Within PET-OMat-S (machine-learned potential), In substituting for As in CdAs2 (I4122) (1 in 16) is found to have a substitution energy E_sub of 1.0 eV. Ga_In in tetragonal Zr2AgIn (I4/mmm, No. 139) (1 of 8 replaced) was studied in PET-OMat-S (machine-learned potential), where its substitution energy E_sub equals -0.3 eV. In substituting for Al in Ca2Rh3Al (R-3m) (1 in 4) was studied in r2SCAN+SOC (remark: doubtful: it includes the strain energy of another functional's geometry), where its substitution energy E_sub equals 0.7 eV. Within HSE06+D3(BJ), Cr_Ga (site 1 of 2) in γ-GaSe (1 of 14 replaced) (remark: doubtful: it includes the strain energy of another functional's geometry) is found to have a substitution energy E_sub of 1.4 eV.